Simulation summary

formula, symmetry, method, remark, result
LuScO3, P3m1, SevenNet-l3i5 (machine-learned potential), doubtful: the cell is unstable against strain in DFT, elastic constant C11 266.8 GPa; elastic constant C12 157.4 GPa; elastic constant C13 109.4 GPa; elastic constant C33 178.8 GPa; elastic constant C44 81.61 GPa
HgPbTe2, R-3m, MACE-MPA-0 (machine-learned potential), -, elastic constant C11 43.92 GPa; elastic constant C12 44.63 GPa; elastic constant C13 32.19 GPa; elastic constant C33 55.76 GPa; elastic constant C44 -4.98 GPa
InZr2S3, P-3m1, PET-OMat-S (machine-learned potential), -, elastic constant C11 108.0 GPa; elastic constant C12 34.94 GPa; elastic constant C13 19.28 GPa; elastic constant C33 38.11 GPa; elastic constant C44 -5.98 GPa
Zn2CaS2Se, P3m1, GGA-PBEsol, doubtful: the cell is unstable against strain in DFT, elastic constant C11 75.64 GPa; elastic constant C12 46.52 GPa; elastic constant C13 37.39 GPa; elastic constant C33 112.5 GPa; elastic constant C44 -31.55 GPa
Sc2BN3, P-3m1, MACE-MPA-0 (machine-learned potential), doubtful: the cell is unstable against strain in DFT, elastic constant C11 256.1 GPa; elastic constant C12 288.4 GPa; elastic constant C13 109.5 GPa; elastic constant C33 483.9 GPa; elastic constant C44 85.29 GPa
NiSn, Pm-3m, SevenNet-l3i5 (machine-learned potential), -, elastic constant C11 93.39 GPa; elastic constant C12 83.71 GPa; elastic constant C44 -5.11 GPa
selenium(IV) oxide (SeO2), P43212, GGA-PBE, doubtful: the cell is unstable against strain in DFT, elastic constant C11 -35.88 GPa; elastic constant C12 62.36 GPa; elastic constant C13 3.17 GPa; elastic constant C33 38.49 GPa; elastic constant C44 15.57 GPa
Mg2CdAs2, P-3m1, GGA-PBE, doubtful: the cell is unstable against strain in DFT, elastic constant C11 84.81 GPa; elastic constant C12 51.86 GPa; elastic constant C13 30.52 GPa; elastic constant C33 82.31 GPa; elastic constant C44 0.69 GPa
Hf3NbS8, I-42m, SevenNet-l3i5 (machine-learned potential), -, elastic constant C11 89.33 GPa; elastic constant C12 161.0 GPa; elastic constant C13 58.94 GPa; elastic constant C33 150.7 GPa; elastic constant C44 -31.23 GPa
Zn2CuMg, Fm-3m, PET-OMat-S (machine-learned potential), -, elastic constant C11 74.72 GPa; elastic constant C12 76.67 GPa; elastic constant C44 52.58 GPa
TaNaS3, R3c, SevenNet-0+D3(BJ) (machine-learned potential), -, elastic constant C11 68.21 GPa; elastic constant C12 50.48 GPa; elastic constant C13 34.27 GPa; elastic constant C33 60.66 GPa; elastic constant C44 -14.80 GPa
InScGe, F-43m, PET-MAD-S 1.6 (machine-learned potential), doubtful: the cell is unstable against strain in DFT, elastic constant C11 -20.52 GPa; elastic constant C12 79.07 GPa; elastic constant C44 -172.9 GPa
AlTi2As3, P-6m2, PET-OMat-S (machine-learned potential), -, elastic constant C11 142.5 GPa; elastic constant C12 52.77 GPa; elastic constant C13 82.16 GPa; elastic constant C33 156.8 GPa; elastic constant C44 -47.02 GPa
VBGe2, R3m, PET-OMat-S (machine-learned potential), -, elastic constant C11 157.7 GPa; elastic constant C12 78.69 GPa; elastic constant C13 53.88 GPa; elastic constant C33 135.8 GPa; elastic constant C44 -77.63 GPa
SnO2, P42/nmc, AM05, doubtful: the cell is unstable against strain in DFT, elastic constant C11 269.0 GPa; elastic constant C12 239.5 GPa; elastic constant C13 85.55 GPa; elastic constant C33 240.1 GPa; elastic constant C44 -0.23 GPa
NbLiSe3, R3c, GGA-PBE, doubtful: the cell is unstable against strain in DFT, elastic constant C11 65.14 GPa; elastic constant C12 26.96 GPa; elastic constant C13 23.87 GPa; elastic constant C33 61.68 GPa; elastic constant C44 -23.94 GPa